Computed values

Formula & Space group & Method & Remark & Result & expt. \\
\hline
orthorhombic Ca₄AsBr₅ & Cmmm, No. 65 & r²SCAN & - & volume 30.9 Å³ per atom & - \\
Ag$_{2}$Cl$_{3}$K & Immm & r2SCAN+rVV10 & - & net moment 0.00 μB per atom & - \\
CrCuRhSe$_{4}$ & Imma & r²SCAN & - & shear modulus 29 GPa; Young's modulus 80 GPa & - \\
AlRb$_{6}$Sb$_{3}$ & P2$_{1}$/m & r²SCAN & - & shear modulus 7 GPa; Young's modulus 19 GPa & - \\
Ho3ScO6 & Ia-3 & derived from HSE06 under pressure (with r2SCAN+rVV10's cells and pressures) & 4f levels left out & size of the slope of the HSE06 band gap with the logarithm of the volume 2.75 eV & - \\
Ca$_{2}$NF (calcium nitride fluoride) & R$\bar{3}$m & r²SCAN & - & shear modulus 48 GPa; Young's modulus 120 GPa & - \\
GaPtTi$_{6}$ (3 2 1) & Pm$\bar{3}$ & r²SCAN & - & work function 3.58 eV & - \\
AlCNSi & P3m1 & r2SCAN, under hydrostatic pressure & - & bulk modulus under hydrostatic pressure 217 GPa & - \\
B$_{4}$CrTb & Pbam & r²SCAN & - & volume 9.9 Å³ per atom & - \\
usovite (Al$_{2}$Ba$_{2}$CaF$_{14}$Mg) & - & DD-RSH-CAM with spin-orbit coupling & - & calculated band gap 13.83 eV & - \\
SnMoO2 & C2/m & r²SCAN & - & shear modulus 31.5 GPa; Young's modulus 86 GPa & - \\
HfTe & P4/nmm & rev-vdW-DF2 & - & density 10.45 g/cm³; energy above competing phases 4 meV/atom; states at Fermi level 0.61 per eV per atom & - \\
CaGe$_{2}$Ni$_{2}$ & I4/mmm & r2SCAN+DMFT at 600 K with a fixed double counting, paramagnetic & - & paramagnet's gap by DMFT 0.0 eV; mass enhancement by DMFT 1.20; electronic heat capacity coefficient γ by DMFT, per formula unit 7.8 mJ/(mol K²); largest instantaneous local moment along one axis by DMFT 0.98 μB; paramagnet's largest lasting local moment along one axis by DMFT 0.10 μB & - \\
BiIn$_{2}$Se & P$\bar{3}$m1 & r2SCAN+rVV10 & - & calculated band gap 0.00 eV & - \\
As$_{4}$CdIn$_{4}$Se & R3m & r2SCAN+rVV10 & - & energy of formation -0.42 eV per atom & - \\
SiTe (silicon monotelluride) & Cmc2$_{1}$ & HSE06, with r2SCAN's spin-orbit correction & - & calculated band gap in the cell 0.93 eV & SiTe (amorphous): optical gap 1.24 eV (mobility edge to mobility edge transition, pump-probe reflectivity) \\